Simulation summary

According to DFT-r2SCAN, Ti5AlSn3 (P63/mcm) has a net spin moment of 0.0 μ_B/atom.
According to r2SCAN+U, RbCeCl4 (Pnma) has a net spin moment of 0.2 μ_B/atom.